At the PET-OMAD-S (machine-learned potential) level, SnSi$_7$Ge$_8$ [P$\bar{4}$m2, tetragonal] shows a VRH shear modulus G of 40.82 GPa, a modulus of elasticity (Hill average) of 102.9 GPa, a second-order elastic constant C$_{11}$ of 134.7 GPa, a second-order elastic constant C$_{12}$ of 29.69 GPa, a second-order elastic constant C$_{13}$ of 51.17 GPa and a second-order elastic constant C$_{33}$ of 111.6 GPa.

At the DFT-PBE level, LaY$_4$N$_5$ [R$\bar{3}$m, rhombohedral] (+2% (0001) biaxial strain) shows an a of 3.590 angstrom, a lattice constant c of 42.89 angstrom, a D$_{calc}$ of 5.874 g/cc, an avg. NN distance r$_{NN}$ of 2.508 angstrom, a shortest La–X distance (X in the first shell) of 2.603 angstrom and a longest La–neighbour distance in the first coordination sphere of 2.603 angstrom.

According to PW91, Ba$_2$TiPbO$_6$ [Amm2, orthorhombic] (remark: doubtful: it includes the strain energy of another functional's geometry) has a formation enthalpy of -2.48 eV per atom.

According to PET-OMat-S (machine-learned potential), KLaTi$_2$O$_6$ [I$\bar{4}$2m, tetragonal] (biaxially strained by +1.6% in the (001) plane, cell otherwise fixed) has an energy relative to the unstrained structure of 7.259 meV/atom and a ⟨σ$_∥$⟩ (tension positive) of 5.746 GPa.

According to WC, FeB-type TiSi [Pnma, orthorhombic] (uniaxial ε_[100] = -3.6%, ε$_⊥$ = 0) has a mean density of states in a window of roughly ±0.2 eV centred on E$_F$ of 0.279 states/eV per atom.

At the PET-OMAD-S (machine-learned potential) level, Hf3NbN4 [R-3m] shows a formation enthalpy of -1.75 eV per atom.

According to PBE+D3(BJ), NbPtSSe3 [P3m1] (on the lattice of VPtSSe3) has a mean density of states in a window of roughly ±0.2 eV centred on E$_F$ of 0.529 states/eV per atom.

At the PET-OMAD-S (machine-learned potential) level, IrPtSi$_2$ [Pmn2$_1$, orthorhombic] (+1% [100] uniaxial strain) shows an atomic volume of 14.5 Å^3/atom.

At the HSE03 level, VCuBr$_2$F [P2/m, monoclinic] (under 10 GPa pressure) shows a maximum site-projected spin moment of 2.641 Bohr magnetons.

At the DFT-PBEsol level, delta-MoN [P6$_3$mc, hexagonal] (-2% (0001) biaxial strain) shows a (0001) out-of-plane strain of 1.206 %.

According to DFT (LDA), InAl$_3$Sb$_4$ [R3m, rhombohedral] (remark: without LO-TO splitting) has a highest phonon wavenumber at q = 0 (without LO–TO splitting) of 326 cm-1.

At the DFT (LDA) level, Mo$_2$S$_2$SeTe [P3m1, trigonal] shows an atomic volume of 19.2 Å^3/atom.

According to DFT-PBEsol, Ce$_2$SrPbO$_6$ [R3, rhombohedral] (-2% (11$\bar{2}$0) biaxial strain) has a computed min. direct gap of 1.946 eV.

At the rev-vdW-DF2 level, Mn$_4$SeTe$_3$ [P4mm, tetragonal] (+1% (001) biaxial strain) shows a maximum site-projected spin moment of 3.607 Bohr magnetons, an energy relative to the unstrained structure of 0.666 meV/atom and a ⟨σ$_∥$⟩ (tension positive) of 0.491 GPa.

At the r2SCAN+rVV10 level, MgCdPb$_2$O$_4$ [Pm, monoclinic] shows a computed bandgap of 2.26 eV.

According to WC, GeTiO3 [Pm-3m] has a formation enthalpy of -2.07 eV per atom.

According to r2SCAN+rVV10, Ru$_5$Rh$_3$ [Im$\bar{3}$m, cubic] has a spin polarisation near the Fermi level of -18.51 % and a maximum site-projected spin moment of 1.427 Bohr magnetons.

At the EAM (force field) level, TiCoAl2 [R3m] (remark: doubtful: it relaxed to a cell whose proportions differ from the given one's by over 8%) shows a B$_0$ of 91 GPa.

According to DFT-PBE, HfTi$_4$N$_5$ [R$\bar{3}$m, rhombohedral] (uniaxial ε_[11$\bar{2}$0] = +1.5%, ε$_⊥$ = 0) has an avg. NN distance r$_{NN}$ of 2.148 angstrom, a shortest N–X distance (X in the first shell) of 2.133 angstrom and a longest N–neighbour distance in the first coordination sphere of 2.229 angstrom.

At the MACE-MPA-0+D3(BJ) (machine-learned potential) level, GeC$_2$O$_6$ [C2, monoclinic] shows an atomic volume of 9.4 Å^3/atom.

According to DFT-PBEsol, In$_2$AlSbAs$_2$ [P3m1, trigonal] has an a of 4.311 angstrom, a lattice constant c of 10.59 angstrom, a D$_{calc}$ of 5.147 g/cc, an avg. NN distance r$_{NN}$ of 2.584 angstrom, a shortest As–X distance (X in the first shell) of 2.455 angstrom and a longest As–neighbour distance in the first coordination sphere of 2.639 angstrom.

According to DFT-r2SCAN, Au$_3$In$_2$Ag [C2/m, monoclinic] (remark: doubtful: two programs disagree under PBEsol) has an a of 9.528 angstrom, a b-axis length of 5.221 angstrom, a lattice constant c of 5.677 angstrom, an avg. NN distance r$_{NN}$ of 2.780 angstrom, a shortest Au–X distance (X in the first shell) of 2.757 angstrom and a longest Au–neighbour distance in the first coordination sphere of 3.477 angstrom.

According to DFT (LDA), CoCuSb$_6$ [Pmn2$_1$, orthorhombic] (+3% [010] uniaxial strain) has an atomic volume of 23.0 Å^3/atom.

According to DFT-r2SCAN, Rh$_3$Si$_2$ [P$\bar{3}$m1, trigonal] (biaxially strained by +2% in the (0001) plane, cell otherwise fixed) has a mean density of states in a window of roughly ±0.2 eV centred on E$_F$ of 0.239 states/eV per atom, an energy relative to the unstrained structure of 17.48 meV/atom and a ⟨σ$_∥$⟩ (tension positive) of 9.638 GPa.